According to PBEsol, Cu2GaAlTe4 (I-42m) (remark: without LO-TO splitting) has a highest zone-center phonon of 319 cm⁻¹.
Experimentally, BeSe (F-43m) has a smallest direct gap of 5.5 eV (zincblende, direct gap at zone centre). At the M11 level, zincblende BeSe (F-43m) shows a computed smallest direct gap of 9.758 eV.
At the LDA level, CaSnN2 (P4/nmm) (remark: doubtful: it includes the strain energy of another functional's geometry) shows a formation energy of -0.6 eV per atom.
At the AM05 level, Ti3FeAl4 (P4/mmm) (cell parameters taken from Mn3FeAl4) shows a density of states within about 0.2 eV of the Fermi level of 0.846 states/eV per atom.
According to AM05, Y4LaAl5 (P4/mmm) (on the lattice of Y4ScAl5) has a computed band gap of 0.0 eV.
At the r2SCAN level, Ir4Fe (R-3m) shows a density of states within about 0.2 eV of the Fermi level of 0.901 states/eV per atom, a spin polarisation near the Fermi level of -14.25 % and a largest spin moment on one atom of 3.073 μB.
At the HSE06 level, Li3POSe3 (Cm) shows a lowest optical phonon at the zone centre (negative if imaginary) of 68.58 cm⁻¹.
At the r2SCAN level, ordered Cd0.8Zn0.2Te (Imm2) shows a volume of 34 Å³ per atom.
At the rVV10 level, GaCl2I (C2/m) (pressurized to 4.5 GPa) shows a volume of 27 Å³ per atom.
At the r²SCAN+D3(BJ)-ATM level, CaSiF6 (R-3) shows a computed smallest direct gap of 8.966 eV.
According to LDA, PdCu (R-3m) has a density of states within about 0.2 eV of the Fermi level of 0.469 states/eV per atom, a mean Fermi velocity of 6.234 10⁵ m/s, a Drude plasma energy (mean over directions) of 6.562 eV, a Drude plasma energy (in the basal plane) of 6.918 eV, a Drude plasma energy (along c) of 5.785 eV and a resistivity times mean free path, ρλ (mean over directions) of 8.314 10⁻¹⁶ Ω m².
According to PBEsol, MgInBr2Cl (P4/mmm) has an electron effective mass of 0.30 electron masses.